Calculated properties

r2SCAN+rVV10 predicts that Al$_{2}$SbAs (space group I-42d) has a density of 4.04 g/cm³, an energy above competing phases of 18 meV/atom and a cohesive energy of 3.74 eV/atom.
r2SCAN gives KTbS2 (space group R-3m) a density of 4.17 g/cm³ and an energy above competing phases of -207 meV/atom.
r2SCAN predicts that Zr3Pt2CuIn2Sb (space group Amm2) has a volume of 19.4 Å³ per atom.
r2SCAN gives Ni$_{2}$Co$_{3}$Ge$_{3}$B (space group P6$_{3}$/mcm) a bulk modulus of 170 GPa.
r2SCAN gives Nb$_{2}$Ti$_{2}$Mg$_{5}$C$_{3}$O$_{6}$ (space group P-3m1) a volume of 10.0 Å³ per atom.
r2SCAN predicts that WTa$_{2}$TiP$_{4}$ (space group Pmm2) has a shear modulus of 127 GPa and a Young's modulus of 315 GPa.
r2SCAN+rVV10 predicts that LaB$_{3}$O$_{6}$ (10-14) (space group R-3c) has a surface energy of 0.35 J/m².
r2SCAN predicts that MgZr2O5 (space group C2/c) has a volume of 11.9 Å³ per atom.